Calculated properties

crystal  space group  theory  calculated smallest direct gap [eV]
KAuI₂  C2/m  WC  2.858
CsScCdF₆  P312  PBEsol  5.213